Ca<sub>4</sub>N<sub>2</sub>HI (space group No. 166)
functional: LDA
E<sub>f</sub>: -1.3 eV per atom

CsYIn<sub>2</sub>Br<sub>6</sub> (space group No. 146)
functional: r²SCAN
E<sub>f</sub>: -1.7 eV per atom

Mg<sub>2</sub>Zn<sub>3</sub>STe<sub>4</sub> (space group No. 160)
functional: vdW-DF-cx
E<sub>f</sub>: -0.5 eV per atom

Mg3Nb2O8 (space group C2/m)
functional: MACE-MPA-0 (machine-learned potential)
E<sub>f</sub>: -2.8 eV per atom

BaGa<sub>3</sub>Cd (space group No. 107)
functional: PBEsol
E<sub>f</sub>: -0.4 eV per atom

Ni<sub>2</sub>CuPb (space group No. 139)
functional: r²SCAN
E<sub>f</sub>: 0.2 eV per atom

Lu3C2 (space group P-3m1)
functional: LDA
E<sub>f</sub>: -0.4 eV per atom

InSbS<sub>3</sub> (space group No. 12)
functional: PET-OMAD-S+D3(BJ) (machine-learned potential)
E<sub>f</sub>: -0.5 eV per atom

Sr2ScBiO6 (space group R-3)
functional: HSE06
E<sub>f</sub>: -2.5 eV per atom

Ni2CuAl4 (space group I4/mmm)
functional: r²SCAN
E<sub>f</sub>: -0.4 eV per atom

LaNi2In2B (space group P4/mmm)
functional: PBEsol
E<sub>f</sub>: -0.3 eV per atom

TiIrRuCu (space group No. 47)
functional: LDA
E<sub>f</sub>: -0.4 eV per atom

Ga2B5N6P (space group R3m)
functional: r2SCAN+SOC
E<sub>f</sub>: -0.5 eV per atom

CaNiCu2 (space group R3m)
functional: AM05
E<sub>f</sub>: 0.0 eV per atom

CaY<sub>2</sub>O<sub>4</sub> (space group No. 63)
functional: OFR2
remark: doubtful: it includes the strain energy of another functional's geometry
E<sub>f</sub>: -3.4 eV per atom

inverse perovskite La<sub>3</sub>InN
functional: rMS-RPBEl
remark: doubtful: it includes the strain energy of another functional's geometry
E<sub>f</sub>: -0.9 eV per atom

TiAgInSn (space group No. 47)
functional: r²SCAN
E<sub>f</sub>: -0.1 eV per atom

SrAgF4 (space group I4/mcm)
functional: LDA
remark: doubtful: it includes the strain energy of another functional's geometry
E<sub>f</sub>: -2.8 eV per atom

NbNi<sub>3</sub> (space group No. 223)
functional: PET-OMat-S (machine-learned potential)
E<sub>f</sub>: -0.2 eV per atom
observed: NbNi3 (δ): formation enthalpy = -130 kJ/mol

SnB<sub>2</sub>O<sub>3</sub>F<sub>2</sub> (space group No. 157)
functional: r2SCAN+rVV10
E<sub>f</sub>: -2.6 eV per atom

MgCdZn2O4 (space group I-42m)
functional: r2SCAN+rVV10
remark: doubtful: it includes the strain energy of another functional's geometry
E<sub>f</sub>: -1.8 eV per atom

SrBiO<sub>3</sub> (space group No. 146)
functional: r²SCAN
E<sub>f</sub>: -2.0 eV per atom

In3Ga2AlAs6 (space group C222)
functional: WC
E<sub>f</sub>: -0.3 eV per atom

Pb<sub>4</sub>Se<sub>2</sub>STe (space group No. 65)
functional: LAK
E<sub>f</sub>: -0.7 eV per atom

CsAgMgTe2 (space group I-4m2)
functional: BLYP
remark: doubtful: it includes the strain energy of another functional's geometry
E<sub>f</sub>: -0.9 eV per atom

GaAl<sub>3</sub>N<sub>2</sub>Sb<sub>2</sub> (space group No. 156)
functional: PET-OMat-S (machine-learned potential)
E<sub>f</sub>: -0.2 eV per atom

PdInAu2Sn2 (space group R3m)
functional: HSE06
E<sub>f</sub>: -0.2 eV per atom

AgCdSn (space group No. 107)
functional: r²SCAN
E<sub>f</sub>: 0.1 eV per atom

Mg<sub>2</sub>LaZnP<sub>3</sub> (space group No. 194)
functional: optB86b-vdW
remark: doubtful: it includes the strain energy of another functional's geometry
E<sub>f</sub>: -0.9 eV per atom

LaCoP (space group No. 109)
functional: PET-OMat-S (machine-learned potential)
E<sub>f</sub>: -1.0 eV per atom

Ta<sub>3</sub>C<sub>2</sub> (space group No. 166)
functional: PBEsol
E<sub>f</sub>: -0.7 eV per atom

Ge3C5 (space group P1)
functional: HSE06
E<sub>f</sub>: 0.8 eV per atom